{"formula": "Ca2MgNi3N3", "sg": "P42/mmc", "xc": "r²SCAN", "mean atomic volume [A^3/atom]": 13.7}
{"formula": "Sr4Ga3GeN2", "sg": "Pm", "xc": "r2SCAN+rVV10", "net spin moment [μB/atom]": 0.00}
{"formula": "Cu2ZrCl6", "sg": "P-3", "xc": "r2SCAN+rVV10", "net spin moment [μB/atom]": 0.00}
{"formula": "CsSb3Te2", "sg": "Cm", "xc": "r2SCAN+rVV10", "net spin moment [μB/atom]": 0.00}
{"formula": "RbInO2", "sg": "I-42d", "xc": "r²SCAN", "density ρ [g/cm3]": 5.01, "cohesive energy [eV per atom]": 3.89}
{"formula": "Li7Ba2Pd", "sg": "R3m", "xc": "r²SCAN", "mean atomic volume [A^3/atom]": 28.0}
{"formula": "KBaPd4Bi4", "sg": "P4mm", "xc": "r²SCAN", "ΔHf [eV per atom]": -0.52}
{"formula": "AgMoAsO6", "sg": "P3", "xc": "r²SCAN", "net spin moment [μB/atom]": 0.00}